| Crystal | Case | Method | Remark | Result |
|---|---|---|---|---|
| bare Cu(111) | HfCl4 adsorbed on a full inhibitor layer of benzenethiol (bound by PhSH → C6H5S* + ½ H2; 5.4 per nm²), 1.48 nm² cell, gas at 10 Pa | transition-state theory on rev-vdW-DF2//r2SCAN+rVV10 | not checked against measurements; with estimated vibrations | log10 θeq of the intact molecule at 250 °C, neglecting reactions -10.3 |
| bare W(110) slab | tetrakis(tert-butoxo)hafnium adsorbed on a full inhibitor layer of bis(dimethylamino)dimethylsilane (bound by SiMe2(NMe2)2 → SiC4H12N* + C2H6N*; 1.3 per nm²), 1.48 nm² slab cell, gas phase at 10 Pa | transition-state theory on r2SCAN+rVV10 | not checked against measurements; with estimated vibrations | log10 θeq of the intact molecule at 250 °C, neglecting reactions -9.0 |
| amorphous Al2O3 surface with an OH density of 7.2 nm⁻² | MoCl5 adsorbed on a full inhibitor layer of methanesulfonic acid (bound by MeSO3H + OH* → CH3SO3* + H2O; 3.6 per nm²), 1.11 nm² slab cell, gas phase at 10 Pa | transition-state theory on r2SCAN+rVV10 | not checked against measurements; one patch of a glass that a learned potential made; the slab has a lower form; with estimated vibrations | log10 θeq of the intact molecule at 400 °C, neglecting reactions -7.5 |
| α-cristobalite SiO2(101) with 4.9 Si-H per nm² | MoCl5 adsorbed, 1.63 nm² cell, gas at 10 Pa | transition-state theory on optB88-vdW//r2SCAN+rVV10 | not checked against measurements | log10 θeq of the intact molecule at 250 °C, neglecting reactions -8.0 |
| amorphous Si3N4 surface with 4.3 NH2 nm⁻² and 4.3 NH nm⁻² | tris(acetylacetonato)ruthenium adsorbed on a full inhibitor layer of acetic acid (bound by AcOH + NH2* → C2H3O2* + NH3; 4.3 per nm²), less one molecule per cell,, 1.16 nm² slab cell, gas phase at 10 Pa | transition-state theory on optB88-vdW//r2SCAN+rVV10 | not checked against measurements; one patch of a glass that a learned potential made; the slab has a lower form; with estimated vibrations | log10 θeq of the intact molecule at 250 °C, neglecting reactions -1.4 |
| bare Ru(0001) slab | tricarbonyl(trimethylenemethane)ruthenium adsorbed on a full inhibitor layer of butanethiol (bound by BuSH → C4H9S* + ½ H2; 5.7 per nm²), less one molecule per cell,, 1.57 nm² slab cell, gas phase at 10 Pa | transition-state theory on rev-vdW-DF2//r2SCAN+rVV10 | not checked against measurements; the adsorbed precursor has a lower state, perhaps behind a barrier; with estimated vibrations | log10 θeq of the intact molecule at 250 °C, neglecting reactions -10.0 |
| bare Mo(110) slab | (diisopropylamino)silane adsorbed on a full inhibitor layer of aniline (bound by aniline → C6H6N* + ½ H2; 2.6 per nm²), less one molecule per cell,, 1.54 nm² slab cell, gas phase at 10 Pa | transition-state theory on r2SCAN+rVV10 | not checked against measurements; with estimated vibrations | log10 θeq of the intact molecule at 250 °C, neglecting reactions 0.0 |
| amorphous HfO2 surface with an OH density of 6.7 nm⁻² | ZrCl4 adsorbed, 1.19 nm² slab cell, gas phase at 10 Pa | transition-state theory on rev-vdW-DF2//r2SCAN+rVV10 | not checked against measurements; includes a surface proton's move; one patch of a glass that a learned potential made | log10 θeq of the intact molecule at 250 °C, neglecting reactions 0.0 |
| amorphous TiO2 surface with an OH density of 4.1 nm⁻² | HfCl4 adsorbed on a full inhibitor layer of pyridine (bound by pyridine + H* → C5H6N*; 1.4 per nm²), less one molecule per cell,, 1.46 nm² slab cell, gas phase at 10 Pa | transition-state theory on ωB97M-V//r2SCAN+rVV10 | not checked against measurements; one patch of a glass that a learned potential made; with estimated vibrations | log10 θeq of the intact molecule at 250 °C, neglecting reactions 0.0 |
| bare TiN(100) | bis(ethylcyclopentadienyl)ruthenium adsorbed on a full inhibitor layer of butanal (bound by butanal → C4H7O* + ½ H2; 5.6 per nm²), less one molecule per cell,, 1.78 nm² cell, gas at 10 Pa | transition-state theory on r2SCAN+rVV10 | not checked against measurements; with estimated vibrations | log10 θeq of the intact molecule at 250 °C, neglecting reactions -8.6 |